formula	symmetry	measured	method	result
LiSbS₂	P2₁/m, monoclinic	-	r²SCAN+rVV10 with independent particles and HSE06's gap, at long wavelengths	Δn(ω→0) in the IPA 0.400; index of refraction n(λ → ∞) at the independent-particle level 2.78
SrTi₂SnO₆	R3m, rhombohedral	-	r²SCAN with independent particles and HSE06's gap, at long wavelengths	Δn(ω→0) in the IPA 0.142; index of refraction n(λ → ∞) at the independent-particle level 2.38
indium(I) bromide (InBr)	Cmcm, orthorhombic	-	r²SCAN+rVV10 with independent particles and HSE06's gap, at long wavelengths	Δn(ω→0) in the IPA 0.316; index of refraction n(λ → ∞) at the independent-particle level 2.72
magnesium thiogallate (MgGa₂S₄)	R3̄m, rhombohedral	-	r²SCAN+rVV10 with independent particles and HSE06's gap, at long wavelengths	Δn(ω→0) in the IPA 0.086; index of refraction n(λ → ∞) at the independent-particle level 2.31
Lu₆PtCl₁₀	P1̄, triclinic	-	r²SCAN+rVV10 with independent particles and HSE06's gap, at long wavelengths	Δn(ω→0) in the IPA 0.123; index of refraction n(λ → ∞) at the independent-particle level 2.41
KIBr₂	P4/mmm, tetragonal	-	r²SCAN+rVV10 with independent particles and HSE06's gap, at long wavelengths	Δn(ω→0) in the IPA 1.243; index of refraction n(λ → ∞) at the independent-particle level 2.12
KGeSiH	P3m1, trigonal	-	r²SCAN with independent particles and r²SCAN's gap, at long wavelengths	Δn(ω→0) in the IPA 0.604; index of refraction n(λ → ∞) at the independent-particle level 2.90
AgMoO₂(AsO₄)	Pna2₁, orthorhombic	-	r²SCAN with independent particles and HSE06's gap, at long wavelengths	Δn(ω→0) in the IPA 0.196; index of refraction n(λ → ∞) at the independent-particle level 2.08
RbTiIO₆	P312, trigonal	-	r²SCAN with independent particles and G0W0's gap, at long wavelengths	Δn(ω→0) in the IPA 0.116; index of refraction n(λ → ∞) at the independent-particle level 1.78
anatase titanium dioxide	-	size of the birefringence 0.073 (anatase, at 589 nm), refractive index 2.554 (anatase, at 589 nm)	r²SCAN with independent particles and G0W0's gap, at long wavelengths	Δn(ω→0) in the IPA 0.039; index of refraction n(λ → ∞) at the independent-particle level 2.29
BaAlSnH	P3m1	-	r²SCAN with independent particles and G0W0's gap, at long wavelengths	Δn(ω→0) in the IPA 0.481; index of refraction n(λ → ∞) at the independent-particle level 3.47
Sn₂WO₅	C2/m, monoclinic	-	r²SCAN with independent particles and HSE06's gap, at long wavelengths	Δn(ω→0) in the IPA 0.132; index of refraction n(λ → ∞) at the independent-particle level 2.17
niobium pentoxide (Nb₂O₅)	I4₁/amd, tetragonal	Nb2O5 (B, C2/c): refractive index 2.64 (at 632.8 nm)	r²SCAN with independent particles and HSE06's gap, at long wavelengths	Δn(ω→0) in the IPA 0.174; index of refraction n(λ → ∞) at the independent-particle level 2.27
bismuth sulfoiodide (BiSI)	Pnma, orthorhombic	-	r²SCAN+rVV10 with independent particles and r²SCAN+rVV10's gap, at long wavelengths	Δn(ω→0) in the IPA 0.265; index of refraction n(λ → ∞) at the independent-particle level 2.93
Y₆PtI₁₀	P1̄, triclinic	-	r²SCAN+rVV10 with independent particles and HSE06's gap, at long wavelengths	Δn(ω→0) in the IPA 0.131
Li₂CuNbS₄	P3₁, trigonal	-	r²SCAN with independent particles and HSE06's gap, at long wavelengths	Δn(ω→0) in the IPA 0.019; index of refraction n(λ → ∞) at the independent-particle level 2.12
K₄NbSe₄F	P4̄3m, cubic	-	r²SCAN with independent particles and HSE06's gap, at long wavelengths	Δn(ω→0) in the IPA 0.000; index of refraction n(λ → ∞) at the independent-particle level 2.01
BaSrCaSeO₆	F4̄3m, cubic	-	r²SCAN with independent particles and HSE06's gap, at long wavelengths	Δn(ω→0) in the IPA 0.000; index of refraction n(λ → ∞) at the independent-particle level 1.89
rubidium tin trichloride (RbSnCl₃)	Cmcm, orthorhombic	-	r²SCAN+rVV10 with independent particles and HSE06's gap, at long wavelengths	Δn(ω→0) in the IPA 0.127; index of refraction n(λ → ∞) at the independent-particle level 1.98
Ba₂TiGeO₆	Fm3̄m, cubic	-	r²SCAN with independent particles and G0W0's gap, at long wavelengths	Δn(ω→0) in the IPA 0.000; index of refraction n(λ → ∞) at the independent-particle level 2.15
NaCuCO₃	Pnma, orthorhombic	-	r²SCAN+rVV10 with independent particles and HSE06's gap, at long wavelengths	Δn(ω→0) in the IPA 0.236; index of refraction n(λ → ∞) at the independent-particle level 1.84
Li₂BaGeSe₄	I4̄2m, tetragonal	-	r²SCAN+rVV10 with independent particles and HSE06's gap, at long wavelengths	Δn(ω→0) in the IPA 0.028; index of refraction n(λ → ∞) at the independent-particle level 2.31